DFT results

## Al₄Ga₂P₃Sb₃ (space group P4̄m2, no. 115), neutral P_Al defect (site 1 of 2), periodic cell with 24 atoms
GGA-PBEsol results
remark: doubtful
net spin moment of the cell: 0.336 μB
largest spin moment on one atom: 0.032 μB

## ZrHf₄S₅Se₅ (space group P3m1, no. 156), I_S defect (site 2 of 5), 1 in every 15 substituted
LDA results
remark: doubtful
net spin moment of the cell: 0.008 μB
largest spin moment on one atom: 0.001 μB

## Fr2RbScF6 (space group Fm-3m), Ti substituting for Sc, 1 in 4
GGA-PBEsol results
net spin moment of the cell: 0.997 μB
largest spin moment on one atom: 0.885 μB

## IrBaNaH₆ (space group F4̄3m, no. 216), Ti_Ir defect, 1 in every 4 substituted
AM05 results
net spin moment of the cell: 1 μB
largest spin moment on one atom: 0.502 μB

## CdAl2SnO6 (space group R3), Tl substituting for Cd, 1 in 7
r2SCANh results
remark: doubtful
net spin moment of the cell: 1 μB

## bridgmanite (MgSiO3) (space group Pnma), Pt substituting for Mg, 1 in 8
r2SCAN+D3(BJ) results
net spin moment of the cell: 2 μB
largest spin moment on one atom: 1.244 μB

## MgMn2P2O8F2 (space group P-1), neutral Mn vacancy (site 2 of 2), 30-atom cell
r²SCAN results
net spin moment of the cell: 3 μB
largest spin moment on one atom: 3.385 μB

## coesite (SiO2) (space group C2/c), Re substituting for Si (site 2 of 2), 1 in 8
EV93 results
net spin moment of the cell: 1 μB
largest spin moment on one atom: 0.807 μB

## KAg2VO4 (space group I-42m), neutral V vacancy, 32-atom cell
AM05 results
remark: doubtful: the moment doesn't fit the electron count, so bands are partly filled on this k-mesh
net spin moment of the cell: 3.884 μB
largest spin moment on one atom: 0.523 μB

## NiMn₂O₈, Fe_Mn defect in a sheet, 1 in every 6 substituted
GGA-PBEsol results
net spin moment of the cell: 3 μB
largest spin moment on one atom: 0.736 μB

## GaIn₅P₅As (space group P3m1, no. 156), Ge_P defect (site 4 of 5), 1 in every 20 substituted
HSE results
remark: doubtful
net spin moment of the cell: 0.000 μB
largest spin moment on one atom: 0.000 μB

## Ga₆As₅Sb (space group P3m1, no. 156), neutral V_Ga defect (site 2 of 6), periodic cell with 36 atoms
GGA-PBEsol results
remark: doubtful: the moment doesn't fit the electron count, so bands are partly filled on this k-mesh
net spin moment of the cell: 0.555 μB
largest spin moment on one atom: 0.054 μB

## Sr4FeSbO8 (space group Cmmm), neutral Sr vacancy (site 2 of 2), 28-atom cell
r2SCAN+rVV10 results
remark: not the ground state
net spin moment of the cell: 8 μB
largest spin moment on one atom: 3.265 μB

## AgRb₂Cl₇ (space group C2/m, no. 12), neutral V_Rb defect, periodic cell with 40 atoms
HSE results
net spin moment of the cell: 1 μB
largest spin moment on one atom: 0.140 μB

## TiCaGe₂O₇ (space group C2, no. 5), F_O defect (site 2 of 4), 1 in every 21 substituted
HSE results
net spin moment of the cell: 1 μB
largest spin moment on one atom: 0.740 μB

## SnCl₂ (space group C2/m, no. 12), neutral Cuᵢ defect, periodic cell with 27 atoms
rVV10 results
net spin moment of the cell: 1 μB
largest spin moment on one atom: 0.157 μB

## MnI₂O₆ (space group P2₁, no. 4), N_O defect (site 6 of 6), dopant: N, 8.33%
LDA results
remark: not the ground state
net spin moment of the cell: 9 μB
largest spin moment on one atom: 4.296 μB

## InClBr2 (space group P1), Se substituting for Cl (site 2 of 2), 1 in 8
r2SCAN+D3(BJ) results
net spin moment of the cell: 1 μB
largest spin moment on one atom: 0.679 μB

## Pd₁₄FeNb (space group P4/mmm, no. 123), neutral V_Pd defect (site 3 of 5), periodic cell with 32 atoms
HSE results
remark: doubtful
net spin moment of the cell: 9.775 μB

## tetragonal NaBH4 (space group P4_2/nmc), Zn-on-B substitution, 1 in 8
r²SCAN results
net spin moment of the cell: 1 μB
largest spin moment on one atom: 0.150 μB

## Mn2Cr3FeO8 (space group R-3m), neutral Fe-on-Mn antisite, 28-atom cell
MS0 results
remark: doubtful: the moment doesn't fit the electron count, so bands are partly filled on this k-mesh
net spin moment of the cell: 8.353 μB
largest spin moment on one atom: 4.365 μB

## USAs (space group P4/nmm, no. 129), neutral As_S defect, periodic cell with 24 atoms
HSE results
net spin moment of the cell: 17.67 μB
largest spin moment on one atom: 2.352 μB

## Ni₂Mg (space group Fd3̄m, no. 227), Co_Ni defect, 1 in every 16 substituted
r²SCAN results
remark: doubtful
net spin moment of the cell: 5.445 μB

## ZrP2O6F2 (space group P-3), neutral F interstitial, 33-atom cell
rev-vdW-DF2 results
remark: doubtful: the moment doesn't fit the electron count, so bands are partly filled on this k-mesh
net spin moment of the cell: 0.561 μB
largest spin moment on one atom: 0.050 μB